Calculated properties

[PET-OMat-S (machine-learned potential)] monoclinic CoSi₂ in C2/m: formation energy = -0.36 eV/atom [expt.: CoSi2 (Fm-3m): formation enthalpy -24.6 kcal/mol (298 K)]
[r2SCAN meta-GGA] trigonal CoAu₅In₂Bi₂ in P3m1: formation energy = 0.06 eV/atom
[r2SCAN meta-GGA] La12CoAuIn4 in P-62m: formation energy = -0.42 eV/atom
[r2SCAN meta-GGA] monoclinic LiC₂Se₂ in C2/m: formation energy = 0.02 eV/atom
[r2SCAN meta-GGA] SrTaCl7 in P21/m: formation energy = -1.83 eV/atom
[OFR2] monoclinic Pd₄In₃Sn₃ in Pm (remark: doubtful: it includes the strain energy of another functional's geometry): formation energy = -0.41 eV/atom
[DFT-LDA] ordered SnS₀.₅Se₀.₅, isolated sheet: formation energy = -0.31 eV/atom
[DFT (PBEsol)] Ta₇Co₆ mu phase: formation energy = -0.28 eV/atom